Computed values

RuAl (space group Pm-3m), free-standing 1.83 nm diameter [110] nanowire, 84 atoms per repeat, as Al42Ru42 by RPBE on rescaled r2SCAN geometries (remark: functionals differ widely on its moments) => maximum atomic magnetic moment 1.10 μB, minimum local magnetic moment (negative if antiparallel to the largest) -1.10 μB, summed site magnetic moments Σm_i per 84-atom cell 0.00 μB